Calculated properties

Q: What does rVV10 give for the neutral point defect Sb(i) in InSb5Te9 (space group P1) (30-site supercell, all Δμ = 0 relative to the elemental phases)?
A: The E_f is 1.76 eV.

Task: estimate the HSE06 result for Y substituting for Sr in SrAuSbSe3 (space group P21/m) (1 in 4).
Answer: DOS within ~0.4 eV of E_F 0.099 states/eV per atom

Task: estimate the HSE06 result for the point defect Ba(K) (site 1 of 2) in Cs3RbK2Sb2 (space group P3m1) (1 in every 8 substituted) (remark: doubtful).
Answer: net magnetic moment of the simulation cell (spin only) 1 μ_B

Q: What does r2SCAN give for Y6GaSb2 (10-10) (space group P-62m) (thickness t = 14.1 Å)?
A: The DOS within ~0.2 eV of E_F is 1.014 states/eV per atom.

Q: What does HSE06 give for Sn substituting for Si in Y2Pd5Si2 (space group P4/mmm) (1 in 8) (remark: doubtful: it includes the strain energy of another functional's geometry)?
A: The energy of substitution is 1.13 eV.

Q: What does LDA give for the point defect Pb(Si) (site 4 of 4) in Sn3Si4Ge7 (space group Imm2) (1 in every 8 substituted) (remark: doubtful: it includes the strain energy of another functional's geometry)?
A: The energy of substitution is 0.45 eV.

Task: estimate the LDA result for CsRbNp2Cu2S6 (space group Amm2) (remark: doubtful: it includes the strain energy of another functional's geometry).
Answer: ΔH_mix relative to CsNpCuS3 (Cmcm) and RbNpCuS3 (Cmcm) 2.558 meV/atom

Q: What does r2SCAN give for MnV2Co6Ge3 (space group Immm)?
A: The B_0 is 210 GPa.

Task: estimate the HSE06 result for the neutral point defect V(Sn) (site 2 of 2) in SnGe3 (space group R3m) (32 atoms per supercell).
Answer: DOS within ~0.4 eV of E_F 0.172 states/eV per atom

Q: What does SevenNet-l3i5 (machine-learned potential) give for the neutral point defect V(Co) in CrCoPt2 (space group P4/mmm) (32-site supercell, all Δμ = 0 relative to the elemental phases)?
A: The E_f is 0.91 eV.

Q: What does LDA give for the point defect Zn(Ga) (site 2 of 4) in Ga4Te3S (space group P-3m1) (1 in every 24 substituted) (remark: doubtful: it includes the strain energy of another functional's geometry)?
A: The energy of substitution is 0.56 eV.

Task: estimate the DD-RSH-CAM result for the point defect Mn(Te) (site 3 of 3) in α-arsenic telluride (1 in every 18 substituted).
Answer: net magnetic moment of the simulation cell (spin only) 3 μ_B and maximum spin magnetic moment on a single atom 4.591 μ_B

Q: What does r2SCAN give for a neutral Y-on-Ga antisite in YCu2Ga2 (space group I4/mmm) (25-atom cell)?
A: The mean radial displacement of the defect's first coordination shell (positive outward) is 0.333 angstrom and the max. displacement of host atoms is 0.520 angstrom.

Q: What does r2SCAN+rVV10 give for the neutral point defect V(Ga) (14-fold site) in CrRh4Ga3 (space group R-3m) (32-site supercell, all Δμ = 0 relative to the elemental phases)?
A: The E_f is 2.71 eV.

Q: What does PBEsol give for K2MgSnTe4 (100) (space group I-42m) (thickness t = 4.3 Å)?
A: The calculated E_g^dir is 1.719 eV.

Task: estimate the r2SCAN result for the (001) surface of MnPd10 (space group C2/m) (11.8 Å film).
Answer: DOS within ~0.2 eV of E_F 1.096 states/eV per atom, spin polarization P close to the Fermi level -39.43 % and maximum spin magnetic moment on a single atom 4.223 μ_B

Task: estimate the PBEsol result for the (001) surface of CsAu2F7 (space group C2/c) (9.4 Å film).
Answer: VBM depth below vacuum 7.74 eV

Q: What does r2SCAN give for Ta10W (001) (space group C2/m) (thickness t = 12.3 Å)?
A: The DOS within ~0.2 eV of E_F is 1.193 states/eV per atom.

Q: What does HSE06 give for the (010) surface of Cu2CdSiSSe3 (space group Cm) (8.0 Å film)?
A: The calculated E_g^dir is 2.272 eV.

Task: estimate the r2SCAN+rVV10 result for the point defect Ga(Cd) (site 2 of 3) in MgCd3Te4 (space group Cm) (1 in every 12 substituted) (remark: doubtful: the moment doesn't fit the electron count, so bands are partly filled on this k-mesh).
Answer: net magnetic moment of the simulation cell (spin only) 0.630 μ_B and maximum spin magnetic moment on a single atom 0.159 μ_B

In experiments on C (diamond, Fd-3m), the hole mass is 1.1 m_e (single crystal, 1e+16 carriers per cm³, 300 K, type IIb, p-type, optical).
Task: estimate the PBEsol result for lonsdaleite (carbon) (space group P63/mmc).
Answer: hole effective mass (harmonic mean over directions) 0.454 m_0

Q: What does r2SCAN give for Pt3Ge2Si2 (001) (space group C2/m) (thickness t = 14.9 Å)?
A: The surface energy γ is 1.26 J m-2.

Task: estimate the r2SCAN+SOC result for Sc5PtAu4 (space group P4/mmm).
Answer: DOS within ~0.4 eV of E_F 0.701 states/eV per atom

Q: What does optB88-vdW give for the neutral point defect V(Zn) (next to 14 Zn) in HfAgZn14 (space group Amm2) (32 atoms per supercell)?
A: The DOS within ~0.4 eV of E_F is 0.299 states/eV per atom.

Q: What does HISS give for InGaAlP3 (110) (space group Cmc21) (thickness t = 11.6 Å) (remark: doubtful: it includes the strain energy of another functional's geometry)?
A: The surface energy γ is 0.81 J m-2.

Task: estimate the r2SCAN result for the neutral point defect V(O) (site 2 of 3) in double perovskite CrMn2SbO6 (40 atoms per supercell) (remark: not the ground state).
Answer: net magnetic moment of the simulation cell (spin only) 52 μ_B and maximum spin magnetic moment on a single atom 4.350 μ_B

Q: What does SCAN+rVV10 give for the neutral point defect Ta(Nb) (site 1 of 2) in Ta4Nb2C3 (space group P3m1) (36-site supercell, all Δμ = 0 relative to the elemental phases) (remark: doubtful: it includes the strain energy of another functional's geometry)?
A: The E_f is -0.04 eV.

Q: What does LDA give for the neutral point defect Zn(Ag) (11-fold site) in Ag6ZnSn2 (space group Immm) (27-site supercell, all Δμ = 0 relative to the elemental phases) (remark: doubtful: it includes the strain energy of another functional's geometry)?
A: The E_f is 0.07 eV.

Task: estimate the r2SCAN+SOC result for RbSmSe2 (11-20) (space group R-3m) (thickness t = 4.3 Å).
Answer: E_vac − E_CBM 4.43 eV

Q: What does r2SCAN+rVV10 give for the point defect Mn(Cu) in α-CuI2O6 (1 in every 4 substituted)?
A: The net magnetic moment of the simulation cell (spin only) is 7.969 μ_B and the maximum spin magnetic moment on a single atom is 4.281 μ_B.

Q: What does PBEsol give for the (100) surface of TiVGe (space group Pnma) (9.9 Å film) (remark: doubtful: the cells may be in different spin or electronic states, so their differences needn't come from the stated change)?
A: The surface energy γ is 2.89 J m-2.

Task: estimate the MS0 result for CdBe2SeS2 (space group Cc) (remark: doubtful: it includes the strain energy of another functional's geometry).
Answer: ΔH_mix relative to CdBe2S3 (Cc) and CdBe2Se3 (Cc) 18.93 meV/atom